Computed values

Crystal & Space group & Theory & Result \\
\hline
Ni11O10 & P-3m1 & DFT-r2SCAN & formation energy -1.07 eV per atom \\
zircon-type lutetium arsenate & - & DFT-r2SCAN & calculated band gap 4.71 eV \\
GaTi14Sn4RuO40 & P-1 & DFT-r2SCAN & incompressibility 201 GPa \\
erbium cobalt silicide ErCo₃Si₂ & P6₃/mmc, #194 & DFT-r2SCAN & density 8.44 g/cm3; decomposition energy ΔEd (compound minus competing phases) 29 meV atom⁻¹; Fermi-level density of states 0.35 per eV per atom \\